First-principles data

Ga₂In₂PAs₃ in F4̄3m, cubic by LDA (remark: doubtful: it includes the strain energy of another functional's geometry) => total energy with respect to the Cmm2-ordered phase 10.43 meV atom⁻¹
In₂Ga₂P₃As in I4̄m2, tetragonal by r2SCAN => total energy with respect to the Cmm2-ordered phase 13.36 meV atom⁻¹